Calculated properties

crystal  symmetry  system  functional  remark  result
hexagonal ditungsten trinitride  -  isolated sheet, thickness 1 layer  HSE06+D3(BJ)  -  mean density of states in a window of roughly ±0.2 eV centred on EF 0.283 states/eV per atom
(100) AuCu5 surface  Cmmm  7.3-Å-thick slab  DFT-r2SCAN  doubtful: the k-mesh, or the interpolation on it, may be too coarse  mean density of states in a window of roughly ±0.2 eV centred on EF 0.409 states/eV per atom
(001) HfNb2Mo8 surface  C2/m  6.9-Å-thick slab  DFT-PBEsol  -  mean density of states in a window of roughly ±0.2 eV centred on EF 1.045 states/eV per atom
CoNi2Al2  -  (10-11)-oriented film, approximately 9 Å thick, indexed in the ordered unit cell, with In on the outermost Al sites  DFT-HSE06  -  mean density of states in a window of roughly ±0.2 eV centred on EF 0.262 states/eV per atom
(001) FeNi2 surface  Cmcm  5.2-Å-thick slab  DFT-HSE06  doubtful: the cells may be in different spin or electronic states, so their differences needn't come from the stated change  mean density of states in a window of roughly ±0.2 eV centred on EF 0.212 states/eV per atom; spin polarisation in the vicinity of the Fermi level 41.17 %; largest local magnetic moment (spin contribution) 3.363 Bohr magnetons
(110) NiAl5 surface  P4/mmm  3.9-Å-thick slab  DFT-r2SCAN  doubtful  mean density of states in a window of roughly ±0.2 eV centred on EF 0.398 states/eV per atom
ScNiSi3  Cmmm  -  DFT-HSE06  -  mean density of states in a window of roughly ±0.2 eV centred on EF 0.204 states/eV per atom
Au4Si  I-42m  (110) surface, 15.9 Å film  HSEsol  -  mean density of states in a window of roughly ±0.2 eV centred on EF 0.103 states/eV per atom
(10-10) Y3NiCu2Al3 surface  P-62m  18.0-Å-thick slab  HSEsol  -  mean density of states in a window of roughly ±0.2 eV centred on EF 0.626 states/eV per atom
TiTaMo3  Fmm2  (100) surface, 9.5 Å film  DFT-HSE06  doubtful: the average over energy may be far from the value at the Fermi level itself, and can even change the other way  mean density of states in a window of roughly ±0.2 eV centred on EF 0.805 states/eV per atom
IrNi4  -  (100)-oriented film, film thickness ~8 Å, {310}-oriented with respect to the parent cubic axes, Fe in place of the outermost Ni  vdW-DF-cx  -  mean density of states in a window of roughly ±0.2 eV centred on EF 1.466 states/eV per atom; spin polarisation in the vicinity of the Fermi level -16.02 %; largest local magnetic moment (spin contribution) 3.207 Bohr magnetons
CaCu4Zn2  I4/mmm  -  HSE12s  -  mean density of states in a window of roughly ±0.2 eV centred on EF 0.292 states/eV per atom